ZrPd9Au2 (P4/mmm, #123) by r2SCAN → unscreened Drude ħω_p 4.10 eV, lowest unscreened intraband plasma energy over electric-field directions 3.94 eV, plasmonic quality factor −ε_1/ε_2 at 633 nm 0.25, solar absorptance α_s (opaque) 36 %, luminous transmittance T_lum for a 10 nm thin film 22 %, spectral extent of optical hyperbolicity 0.00 eV
Y3NiIn2Ga3 (P-62m) by r2SCAN → unscreened Drude ħω_p 2.91 eV, lowest unscreened intraband plasma energy over electric-field directions 2.16 eV, lowest plasmon energy 13.39 eV, solar absorptance α_s (opaque) 44 %, luminous transmittance T_lum for a 10 nm thin film 21 %, spectral extent of optical hyperbolicity 0.00 eV
Pt8In2Bi (P4/mmm, #123) by r2SCAN → unscreened Drude ħω_p 3.33 eV, lowest unscreened intraband plasma energy over electric-field directions 3.24 eV, lowest plasmon energy 22.06 eV, plasmonic quality factor −ε_1/ε_2 at 633 nm 0.33, solar absorptance α_s (opaque) 34 %, luminous transmittance T_lum for a 10 nm thin film 16 %
MgGa8 (I4/mmm, #139) by r2SCAN → unscreened Drude ħω_p 9.26 eV, lowest plasmon energy 13.65 eV, plasmonic quality factor −ε_1/ε_2 at 633 nm 2.7, solar absorptance α_s (opaque) 9 %, luminous transmittance T_lum for a 10 nm thin film 8 %, spectral extent of optical hyperbolicity 0.00 eV
Rh2NiGe (Fmmm, #69) by r2SCAN → unscreened Drude ħω_p 3.43 eV, lowest unscreened intraband plasma energy over electric-field directions 3.08 eV, lowest plasmon energy 17.40 eV, plasmonic quality factor −ε_1/ε_2 at 633 nm 0.03, solar absorptance α_s (opaque) 39 %, luminous transmittance T_lum for a 10 nm thin film 17 %
Ca2AuBi (P4/mmm, #123) by r2SCAN+rVV10 → unscreened Drude ħω_p 4.25 eV, lowest unscreened intraband plasma energy over electric-field directions 2.33 eV, lowest plasmon energy 11.18 eV, plasmonic quality factor −ε_1/ε_2 at 633 nm 0.52, solar absorptance α_s (opaque) 38 %, luminous transmittance T_lum for a 10 nm thin film 32 %
TiTaRh2 (P4/mmm) by r2SCAN → unscreened Drude ħω_p 4.49 eV, lowest unscreened intraband plasma energy over electric-field directions 3.04 eV, lowest plasmon energy 9.73 eV, solar absorptance α_s (opaque) 40 %, luminous transmittance T_lum for a 10 nm thin film 18 %, spectral extent of optical hyperbolicity 0.00 eV
Heusler Ru2MnSi (Fm-3m, #225) by r2SCAN → unscreened Drude ħω_p 3.93 eV, lowest plasmon energy 20.11 eV, solar absorptance α_s (opaque) 47 %, luminous transmittance T_lum for a 10 nm thin film 18 %, interband ε_2 averaged over 800–2500 nm 17